Simulation summary

SiClN(CH3)2 adspecies on the Si termination of CoSi2(111); rev-vdW-DF2; minimum bond length from adsorbed-species nitrogen to surface silicon: 2.06 Å; minimum bond length from adsorbed-species silicon to surface cobalt: 2.18 Å; minimum Si-Si bond length between adsorbate and surface: 2.36 Å; longest C-N bond length in the adsorbate: 1.49 Å; N–Si bond distance in the adsorbate: 1.86 Å; Si–Cl bond distance in the adsorbate: 2.09 Å
CH3CH(CH3)NH2/NiSi(010) (Ni/Si-terminated, axis convention b < a < c); rev-vdW-DF2; minimum bond length from adsorbed-species nitrogen to surface silicon: 1.95 Å; intramolecular C–C bond length of the adsorbed species: 1.52 Å; C–N bond distance in the adsorbate: 1.51 Å